DFT results

bismuth trisulfide, freestanding sheet, ε$_{biax}$ = +1% in plane | DFT-r2SCAN | EA: 4.40 eV
tungsten(IV) telluride, freestanding sheet | DFT-r2SCAN | EA: 3.47 eV
stannic selenide, freestanding sheet | DFT-r2SCAN | EA: 5.31 eV
plumbous oxide, freestanding sheet, in the unit cell of SnO | DFT-HSE06 | EA: 1.61 eV
ZrS2, sheet | DFT (LDA) | EA: 5.58 eV
tin(II) oxide, freestanding sheet | DFT (LDA) | EA: 2.75 eV
Sn$_{2}$Ge$_{2}$SeTe$_{3}$, freestanding sheet, ε$_{biax}$ = -0.8% in plane | rev-vdW-DF2 (remark: doubtful) | EA: 3.73 eV
Pb2SSe, sheet | DFT-PBEsol (remark: doubtful) | EA: 3.11 eV
boron monophosphide, freestanding sheet | DFT-PBE | EA: 4.40 eV
TaNbSe2S2I4, sheet, +0.75% uniaxial strain in its plane, at right angles to a shortest lattice vector | DFT (LDA) | EA: 3.96 eV
Bi$_{2}$PbTe$_{4}$, freestanding sheet | HSE06@PBE | EA: 4.14 eV
SnSSe, freestanding sheet, ε$_{biax}$ = +4.8% in plane | DFT-PBEsol (remark: doubtful) | EA: 5.32 eV